First-principles data

Compound, Case, Functional, Minimum Hf–C distance between central atom and ligand [Å], Longest center-to-ligand Hf–C distance [Å], Minimum Hf–N distance between central atom and ligand [Å], Longest center-to-ligand Hf–N distance [Å], Smallest MeCp-Hf-N angle [degrees], Largest MeCp-Hf-N angle [degrees]
gaseous Hf(MeCp)(NMe2)2, name: bis(dimethylamido)(methylcyclopentadienyl)hafnium, ωB97X-D3(BJ), 2.459, 2.550, 2.049, 2.060, 117, 129